DFT results

| Crystal | Symmetry | Case | Method | Remark | Formation energy [eV per atom] |
|---|---|---|---|---|---|
| Cu4SSe3Te4Y4 | Pm, monoclinic | - | PET-MAD-S 1.6 (machine-learned potential) | - | -1.23 |
| FeGaMnV | P-43m, cubic | - | LDA | doubtful: it includes the strain energy of another functional's geometry | -0.10 |
| PtSe2 | P6_3/mmc, hexagonal | - | HSE | doubtful: it includes the strain energy of another functional's geometry | 0.03 |
| GeSiY | P-6m2, hexagonal | P-6m2-ordered, unlike-pair fraction 100% | HSE | doubtful: it includes the strain energy of another functional's geometry | -0.48 |
| Cu2TaV3 | C2/m, monoclinic | - | GGA-PBEsol | - | 0.05 |
| KCdCO3Cl | P-6m2 | - | LDA | - | -1.66 |
| NaLa2TlSe4 | P2/m | - | GGA-PBEsol | - | -1.54 |
| Ga7Pd3 | Im-3m, cubic | - | HSE | doubtful: it includes the strain energy of another functional's geometry | -0.54 |
| C3SiTa3Ti | R3m, rhombohedral | - | HSE | doubtful: it includes the strain energy of another functional's geometry | -0.70 |
| AgFe2La2 | Cmmm, orthorhombic | - | GGA-PBEsol | - | 0.00 |
| Mg4NiPd7Zr4 | Cm, monoclinic | - | r²SCAN | - | -0.61 |
| Zr2Ta2NbRu | C2/m | - | GGA-PBEsol | - | -0.23 |